Task: estimate the HSE06 result for a neutral Ba-on-Bi antisite in BaAgBiS3 in P21/m (24-atom cell).
Answer: calculated gap between filled and empty levels 0.000 eV